Computed values

Calculations on tetragonal Al2AuMo (P4/mmm, no. 123) with r²SCAN yield a formation energy from the elements of -0.34 eV atom⁻¹.
With r2SCAN+U, we obtain for monoclinic CoCu2F9 (C2/m, no. 12) a formation energy from the elements of -1.79 eV atom⁻¹.
With r²SCAN, we obtain for monoclinic AuCs2F6 (C2/m, no. 12) a formation energy from the elements of -2.08 eV atom⁻¹.
With r2SCAN+rVV10, we obtain for rhombohedral CaSrAsCl (R3m, no. 160) a formation energy from the elements of -1.96 eV atom⁻¹.
Calculations on tetragonal TiZnBi2O6 (P4mm, no. 99) with r²SCAN yield a formation energy from the elements of -1.93 eV atom⁻¹.
Calculations on PtGaSi (F-43m) with r²SCAN yield a formation energy from the elements of -0.54 eV atom⁻¹.
With r2SCAN+rVV10, we obtain for Li2TlBiCl6 (R-3) a formation energy from the elements of -1.56 eV atom⁻¹.
Calculations on orthorhombic Ta3Rb2S6 (Cmc21, no. 36) with r²SCAN yield a formation energy from the elements of -1.40 eV atom⁻¹.
Calculations on orthorhombic Ga9Co4La11 (Cmmm, no. 65) with r²SCAN yield a formation energy from the elements of -0.44 eV atom⁻¹.
Calculations on TlCaGeCl5 (C2/c) with r2SCAN+rVV10 yield a formation energy from the elements of -1.66 eV atom⁻¹.
With r2SCAN+rVV10, we obtain for monoclinic Fr2GeS3 (C2/m, no. 12) a formation energy from the elements of -1.11 eV atom⁻¹.
With r²SCAN, we obtain for tetragonal Zn5Ag3Ca2 (P-4m2, no. 115) a formation energy from the elements of -0.20 eV atom⁻¹.